Interstitial Ir in monoclinic HfO2 in P21/c (net spin 1 μB at charge 0 and 0 μB at charge -1, in a metastable form at charge -1) was studied in DFT-HSE06 (remark: one charge is never the lowest (negative U)), where its mass-weighted lattice relaxation ΔQ between the 0 and -1 charge states equals 3.69 amu^½ Å and its maximum ionic displacement between the 0 and -1 charge states equals 0.27 Å.